First-principles data

formula & symmetry & functional & remark & energy of mixing from HfSSe and ZrSSe in the Cm structure [meV/atom] \\
\hline
ZrHf₂S₃Se₃ & Cm, monoclinic & MACE-MPA-0 (machine-learned potential) & doubtful: it includes the strain energy of another functional's geometry & -0.739 \\